CrB-type NiB, P substituting for B (P_B), 1 of 12 replaced by PBEsol+DMFT => largest lasting magnetic moment of any d shell in the paramagnetic regime 0.049 μB, largest instantaneous d-shell magnetic moment 1.056 μB
intermetallic ZrNbGa [P4/nmm, No. 129] by PBEsol+DMFT => largest lasting magnetic moment of any d shell in the paramagnetic regime 0.127 μB, largest instantaneous d-shell magnetic moment 1.738 μB
ordered RuCo4In2.5Ga0.5 [I4/mmm, No. 139] by PBEsol+DMFT => largest lasting magnetic moment of any d shell in the paramagnetic regime 0.809 μB, largest instantaneous d-shell magnetic moment 1.594 μB, quasiparticle mass enhancement factor m*/mb 2.125
Cs1 Fe1 O8 S2 [P-3, No. 147], neutral S vacancy defect (Vac_S), 36-atom supercell by PBEsol+DMFT (remark: not the ground state) => largest lasting magnetic moment of any d shell in the paramagnetic regime 4.735 μB, largest instantaneous d-shell magnetic moment 4.760 μB
CaMnF6 [C2/m], (100) surface, 11.7 Å film by PBEsol+DMFT => largest lasting magnetic moment of any d shell in the paramagnetic regime 2.944 μB, largest instantaneous d-shell magnetic moment 3.095 μB
lanthanum palladium manganese germanide (LaPdMnGe2) [I-4m2, No. 119], (100) slab, 6.4 Å thin film by PBEsol+DMFT => largest lasting magnetic moment of any d shell in the paramagnetic regime 3.506 μB, largest instantaneous d-shell magnetic moment 3.649 μB
(10-11)-oriented intermetallic Ta6Fe7 surface [R-3m, No. 166], 8.2 Å thin film by PBEsol+DMFT => largest lasting magnetic moment of any d shell in the paramagnetic regime 1.978 μB, largest instantaneous d-shell magnetic moment 2.460 μB, quasiparticle mass enhancement factor m*/mb 2.332
intermetallic YRh4Ga2Al [R-3m, No. 166] by PBEsol+DMFT => largest lasting magnetic moment of any d shell in the paramagnetic regime 0.006 μB, largest instantaneous d-shell magnetic moment 1.164 μB
intermetallic Fe8Sn [I4/mmm, No. 139] by PBEsol+DMFT => largest lasting magnetic moment of any d shell in the paramagnetic regime 0.987 μB, largest instantaneous d-shell magnetic moment 2.019 μB, quasiparticle mass enhancement factor m*/mb 2.138
As3 Sb2 Te1 Y6 [P-1, No. 2], Mo substituting for Sb (Mo_Sb), 1 of 6 replaced by PBEsol+DMFT => largest lasting magnetic moment of any d shell in the paramagnetic regime 1.070 μB, largest instantaneous d-shell magnetic moment 2.071 μB
Ba2Cu3BiO6 [P4/mmm] by PBEsol+DMFT (remark: doubtful: the run may have ended in a false, metastable or unconverged electronic or spin state) => largest lasting magnetic moment of any d shell in the paramagnetic regime 0.007 μB, largest instantaneous d-shell magnetic moment 0.283 μB, quasiparticle mass enhancement factor m*/mb 1.000
(11-20)-oriented intermetallic Mn3Fe2Co2 surface [R-3m, No. 166], 3.6 Å thin film by PBEsol+DMFT => largest lasting magnetic moment of any d shell in the paramagnetic regime 3.646 μB, largest instantaneous d-shell magnetic moment 3.783 μB
ordered Ba0.5Ca0.5FeO3 [P4/mmm, No. 123], Sr substituting for Ca (Sr_Ca), 1 of 4 replaced by PBEsol+DMFT => largest lasting magnetic moment of any d shell in the paramagnetic regime 3.729 μB, largest instantaneous d-shell magnetic moment 3.893 μB
zirconium niobium vanadium nitride (ZrNb2VN4) [Pmm2, No. 25], Sb substituting for Nb (Sb_Nb) (site 1 of 2), 25% Sb-doped by PBEsol+DMFT => largest lasting magnetic moment of any d shell in the paramagnetic regime 0.217 μB, largest instantaneous d-shell magnetic moment 1.726 μB
intermetallic V3Co5 [Cmmm, No. 65] by PBEsol+DMFT => largest lasting magnetic moment of any d shell in the paramagnetic regime 0.434 μB, largest instantaneous d-shell magnetic moment 1.879 μB
manganese gallium germanide (MnGaGe) [P4/nmm, No. 129], Re substituting for Ga (Re_Ga), 1 of 8 replaced by PBEsol+DMFT => largest lasting magnetic moment of any d shell in the paramagnetic regime 2.769 μB, largest instantaneous d-shell magnetic moment 3.124 μB
intermetallic Fe5Co4Ni [P4/m, No. 83] by PBEsol+DMFT => largest lasting magnetic moment of any d shell in the paramagnetic regime 2.301 μB, largest instantaneous d-shell magnetic moment 2.606 μB
intermetallic V2FePt6 [P-62m, No. 189] by PBEsol+DMFT (remark: not the ground state) => largest lasting magnetic moment of any d shell in the paramagnetic regime 2.368 μB, largest instantaneous d-shell magnetic moment 2.700 μB
Mo1 S2 Se2 Ti1 [Pm, No. 6], I substituting for S (I_S) (site 3 of 4), 25% I-doped by PBEsol+DMFT => largest lasting magnetic moment of any d shell in the paramagnetic regime 0.354 μB, largest instantaneous d-shell magnetic moment 1.812 μB
orthorhombic BeSiN2 [Pna2_1, No. 33], Cu substituting for Si (Cu_Si), 1 of 8 replaced by PBEsol+DMFT => largest lasting magnetic moment of any d shell in the paramagnetic regime 0.105 μB, largest instantaneous d-shell magnetic moment 0.552 μB
hexagonal CsVCl3 [P63/mmc] by PBEsol+DMFT (remark: not the ground state) => largest lasting magnetic moment of any d shell in the paramagnetic regime 2.950 μB, largest instantaneous d-shell magnetic moment 3.026 μB
intermetallic MoFe2Al [Fm-3m, No. 225] by PBEsol+DMFT (remark: not the ground state) => largest lasting magnetic moment of any d shell in the paramagnetic regime 0.594 μB, largest instantaneous d-shell magnetic moment 1.782 μB, quasiparticle mass enhancement factor m*/mb 1.847
(001)-oriented cotunnite-type MnF2 surface [Pnma, No. 62], 10.3 Å thin film by PBEsol+DMFT (remark: not the ground state) => largest lasting magnetic moment of any d shell in the paramagnetic regime 4.923 μB, largest instantaneous d-shell magnetic moment 4.930 μB
ordered CrIn2Se3.5S0.5 [Cm, No. 8] by PBEsol+DMFT => largest lasting magnetic moment of any d shell in the paramagnetic regime 3.635 μB, largest instantaneous d-shell magnetic moment 3.809 μB